DFT results

## Nd2As4O9 (space group P-1)
r2SCAN results
mean Bader charge (Nd): 2.31 e
mean Bader charge (As): 1.76 e
mean Bader charge (O): -1.30 e

## Nb2Ta3Ti (space group Cmmm, #65)
r2SCAN results
mean Bader charge (Ti): 0.94 e
mean Bader charge (Ta): -0.30 e
mean Bader charge (Nb): -0.02 e